Calculated properties

| compound | system | theory | remark | result |
|---|---|---|---|---|
| Ge(100)-2×1 covered by OH and H (one each per dimer), same-side OH arrangement along the dimer row | reaction O-H* + SiH2Cl2 → O-SiH2Cl* + HCl (first ligand exchange), cell cross-section 1.28 nm² parallel to the surface | transition-state theory on r2SCAN+rVV10 | this method missed its lab check on barriers | lg(k/s⁻¹), adsorbed state → TS, at 300 °C 10.7; lg(k/s⁻¹), adsorbed state → TS, at 400 °C 11.0 |
| otherwise H-covered Si(001)-2×1 | reaction Ga(CH3)2* + H* → GaCH3* + CH4(g) (elimination from an adsorbed fragment; the group's CH3 leaves with the other site's H) at the two atoms of one dimer (Ge-Ga(CH3)2 and Ge-H), 2.36 nm² cell | transition-state theory on HSE06-D3(BJ)//r2SCAN+rVV10 with a CCSD(T) cluster correction | not checked against measurements | decadic logarithm of the unimolecular rate constant in s⁻¹ for barrier crossing at 400 °C -2.4; decadic logarithm of the unimolecular rate constant in s⁻¹ for barrier crossing at 600 °C 1.0; decadic logarithm of the unimolecular rate constant in s⁻¹ for barrier crossing at 800 °C 3.2; decadic logarithm of the unimolecular rate constant in s⁻¹ for barrier crossing at 1000 °C 4.6 |
| NH2/OH/NH-terminated a-Si2N2O (1.7, 3.4 and 3.4 groups/nm², respectively) | etch step (*NH)(*O)SiF2 + HF(g) + HF(g) → (*O)SiF3···*NH2 + HF(g) (HF adding across the Si-N back bond, with a second HF as the proton's relay; once the site has reacted with 1 HF), Si center with initial d(Si–F) = 1.58, 1.60 Å, d(Si–O) = 1.62 Å and d(Si–N) = 1.68 Å, cell area 1.18 nm² | transition-state theory on rev-vdW-DF2//r2SCAN+rVV10 | r2SCAN+rVV10 missed its lab check on barriers; a higher saddle may lie on the way; a proton is already shared or passed in the adsorbed state; its edge-sharing tetrahedra may be unusually reactive; one patch of a glass that a learned potential made; one site of one small amorphous model; the surface is metastable, as it has a lower form | log₁₀[k(25 °C)/s⁻¹] for reaction from the adsorbed complex -9.4; log₁₀[k(250 °C)/s⁻¹] for reaction from the adsorbed complex -0.2; log₁₀[k(600 °C)/s⁻¹] for reaction from the adsorbed complex 4.7 |
| clean (10-10) face of GaN | reaction N2H4(g) → N2H3* + H* (dissociative adsorption; N2H3 goes to the Ga atom and H to the N atom) at two top atoms that face each other across a trough (bare Ga and bare N), cell cross-section 1.32 nm² parallel to the surface | transition-state theory on ωB97M-V//r2SCAN+rVV10 | r2SCAN+rVV10 missed its lab check on barriers | lg(k/s⁻¹), adsorbed state → TS, at 700 °C 12.2; lg(k/s⁻¹), adsorbed state → TS, at 900 °C 12.4; lg(k/s⁻¹), adsorbed state → TS, at 1100 °C 12.5 |
| α-Al2O3(0001), hydroxylated, 15.3 bridging OH groups/nm² | reaction O-H* + (O)2AlMe* → (O)3Al* + CH4 (later ligand exchange; following O-H* + AlMe3 → O-AlMe2* + CH4 and then O-H* + O-AlMe2* → (O)2AlMe* + CH4; the grafted Al is bonded to two O and one OH of the surface), cell cross-section 1.37 nm² parallel to the surface | transition-state theory on rev-vdW-DF2//r2SCAN+rVV10 | r2SCAN+rVV10 missed its lab check on barriers | common logarithm of the reaction rate constant over the barrier (s⁻¹) at T = 100 °C 0.6; common logarithm of the reaction rate constant over the barrier (s⁻¹) at T = 200 °C 3.3; common logarithm of the reaction rate constant over the barrier (s⁻¹) at T = 300 °C 5.0; common logarithm of the reaction rate constant over the barrier (s⁻¹) at T = 400 °C 6.2 |
| α-cristobalite SiO2(101) surface with a single-silanol density of 4.9 nm⁻² | reaction O-Ni(C5H5)* + H2S → O-Ni(SH)* + CpH (co-reactant's ligand exchange; following O-H* + NiCp2 → O-Ni(C5H5)* + CpH; the grafted Ni is bonded to one O of the surface), cell cross-section 1.63 nm² parallel to the surface | transition-state theory on rev-vdW-DF2//r2SCAN+rVV10 | r2SCAN+rVV10 missed its lab check on barriers; a spin crossing wasn't calculated; the products lie above the transition state | lg(k/s⁻¹), adsorbed state → TS, at 300 °C 5.5; lg(k/s⁻¹), adsorbed state → TS, at 400 °C 6.6 |
| hydroxylated (010) surface of β-Ga2O3 with terminal and bridging OH densities of 5.8 and 5.8 nm⁻², respectively | reaction O-H* + GaMe2(OiPr) → O-GaMe(OiPr)* + CH4 (first ligand exchange), cell cross-section 1.37 nm² parallel to the surface | transition-state theory on rev-vdW-DF2//r2SCAN+rVV10 | r2SCAN+rVV10 missed its lab check on barriers; a higher saddle may lie on the way; other bonds change too | lg(k/s⁻¹), adsorbed state → TS, at 100 °C -4.7; lg(k/s⁻¹), adsorbed state → TS, at 200 °C -1.0; lg(k/s⁻¹), adsorbed state → TS, at 300 °C 1.3; lg(k/s⁻¹), adsorbed state → TS, at 400 °C 3.0 |
| amorphous Si3N4 with 4.3 NH2 and 4.3 NH per nm² | etch step (*N)3SiF + HCl(g) → (*N)2SiClF + *NH (HCl breaking the Si-N back bond), at the Si that starts bonded to F at 1.60, N at 1.73, N at 1.76 and N at 1.78 Å, whose 1.73 Å bond breaks, 1.16 nm² cell | transition-state theory on rev-vdW-DF2//r2SCAN+rVV10 | r2SCAN+rVV10 missed its lab check on barriers; a higher saddle may lie on the way; a lower path may exist; a proton is already shared or passed in the adsorbed state; its edge-sharing tetrahedra may be unusually reactive; one patch of a glass that a learned potential made; one site of one small amorphous model; the surface is metastable, as it has a lower form | log₁₀[k(25 °C)/s⁻¹] for reaction from the adsorbed complex -12.9; log₁₀[k(250 °C)/s⁻¹] for reaction from the adsorbed complex -2.0; log₁₀[k(600 °C)/s⁻¹] for reaction from the adsorbed complex 3.8 |